DFT results

Crystal; Case; Method; Remark; Result
methyl-terminated amorphous SiO₂ with residual OH (2.8 Si-CH₃ and 1.4 OH per nm²), a model of SiOCH; "reaction [C4H9O3P]H* + MoCl5 → [C4H9O3P]MoCl4* + HCl at a full inhibitor layer of butylphosphonic acid (bound by BuPO3H2 + OH* → PC4H10O3* + H2O; 0.7 per nm²), 1.45 nm² periodic slab, gas held at 10 Pa"; transition-state theory on r2SCAN+rVV10; "not checked against measurements; one patch of a glass that a learned potential made; the slab may have a lower form; with estimated vibrations"; "Arrhenius activation energy Ea with the adsorbed state as initial state, T = 400 °C 0.93 eV; log10(ν / s⁻¹) of the reaction out of the adsorbed state at 400 °C 13.2; common logarithm of the forward reaction rate coefficient (per second, from the adsorbed state) at 400 °C 6.2; log10 of the probability of reaction per gas-surface collision at 400 °C -1.9"
a-Si₃N₄ with 4.3 NH₂/nm² and 4.3 NH/nm²; reaction N-H* + SiH3(NSi2H6) → N-SiH2(NSi2H6)* + H2, 1.16 nm² periodic slab, gas held at 10 Pa; transition-state theory on rev-vdW-DF2//r2SCAN+rVV10; "this method missed its lab check on sticking probabilities; a lower path may exist; an unconfirmed saddle; its edge-sharing tetrahedra may be unusually reactive; one patch of a glass that a learned potential made; the slab has a lower form; with estimated vibrations"; "Arrhenius activation energy Ea with the adsorbed state as initial state, T = 250 °C 0.90 eV; common logarithm of the forward reaction rate coefficient (per second, from the adsorbed state) at 250 °C 3.4; log10 kr (reverse reaction, kr in s⁻¹) at 250 °C -2.3; log10 of the probability of reaction per gas-surface collision at 250 °C -9.0"
clean (0001) surface of ruthenium; "reaction Ru(EtCp)2 → C14H17Ru* + H* (by C-H scission; Ru(EtCp)2 = bis(ethylcyclopentadienyl)ruthenium) at a full inhibitor layer of diethyl disulfide (bound by Et2S2 → 2 C2H5S*; 2.5 per nm²), less one molecule per cell,, 1.57 nm² periodic slab, gas held at 10 Pa"; transition-state theory on optB88-vdW//r2SCAN+rVV10; "not checked against measurements; with estimated vibrations"; "Arrhenius activation energy Ea with the adsorbed state as initial state, T = 250 °C 0.25 eV; common logarithm of the forward reaction rate coefficient (per second, from the adsorbed state) at 250 °C 10.4; log10 kr (reverse reaction, kr in s⁻¹) at 250 °C 5.8; log10 of the probability of reaction per gas-surface collision at 250 °C 0.0"
amorphous Al₂O₃ surface bearing 7.2 OH groups per nm²; "reaction [C6H5N]H* + MoO2Br2 → [C6H5N]MoO2Br* + HBr at a full inhibitor layer of aniline (bound by aniline + OH* → C6H6N* + H2O; 4.5 per nm²), less one molecule per cell,, 1.11 nm² periodic slab, gas held at 10 Pa"; transition-state theory on optB88-vdW//r2SCAN+rVV10; "not checked against measurements; one patch of a glass that a learned potential made; the slab has a lower form; with estimated vibrations"; "Arrhenius activation energy Ea with the adsorbed state as initial state, T = 400 °C 1.06 eV; common logarithm of the forward reaction rate coefficient (per second, from the adsorbed state) at 400 °C 5.2; log10 kr (reverse reaction, kr in s⁻¹) at 400 °C 9.2; log10 of the probability of reaction per gas-surface collision at 400 °C -7.1"